Ag adatom defect in free-standing monolayer WS₂ (2H phase) by r2SCAN+rVV10 (remark: not checked against measurements) -> binding energy of the free neutral atom to the sheet (positive if bound) 0.71 eV
an adatom of Cl on free-standing monolayer InSe by HSE06 (remark: not checked against measurements) -> binding energy of the free neutral atom to the sheet (positive if bound) 1.26 eV
In adsorbed on free-standing monolayer 1T-PtSe₂ by r2SCAN+rVV10 (remark: not checked against measurements) -> binding energy of the free neutral atom to the sheet (positive if bound) 1.78 eV
F adatom defect in free-standing monolayer MoS₂ (2H phase) by HSE06 (remark: not checked against measurements) -> binding energy of the free neutral atom to the sheet (positive if bound) 1.03 eV
F adatom defect in free-standing monolayer MoTe₂ (2H phase) by HSE06 (remark: not checked against measurements) -> binding energy of the free neutral atom to the sheet (positive if bound) 1.92 eV
Cr adatom defect in free-standing monolayer MoSe₂ (2H phase) by HSE06 (remark: not checked against measurements) -> binding energy of the free neutral atom to the sheet (positive if bound) 0.63 eV
interstitial W inside the layer in free-standing monolayer WSe2 (2H) under 4% biaxial tension by HSE06 (remark: not checked against measurements) -> binding energy of the free neutral atom to the sheet (positive if bound) 4.59 eV
Ni adsorbed on free-standing monolayer 1T-PtS₂ by r2SCAN+rVV10 (remark: the same atoms are lower as another defect; not checked against measurements) -> binding energy of the free neutral atom to the sheet (positive if bound) 2.94 eV
Y adsorbed on free-standing monolayer 1T-SnS₂ by rev-vdW-DF2 (remark: depends on the cell's size; not checked against measurements) -> binding energy of the free neutral atom to the sheet (positive if bound) 6.27 eV
Hf atom at an interstitial site inside a suspended 1T-HfS₂ monolayer by rev-vdW-DF2 (remark: depends on the cell's size; a carrier spreads over the cell; the same atoms are lower as another defect; not checked against measurements) -> binding energy of the free neutral atom to the sheet (positive if bound) 4.67 eV
atomic oxygen adsorbed on a freestanding buckled honeycomb monolayer of antimony by r2SCAN+rVV10 (remark: depends on the cell's size; not checked against measurements) -> binding energy of the free neutral atom to the sheet (positive if bound) 4.25 eV
aluminum ad-atom on a free-standing single sheet of hexagonal BN by rev-vdW-DF2 (remark: not checked against measurements) -> binding energy of the free neutral atom to the sheet (positive if bound) 0.32 eV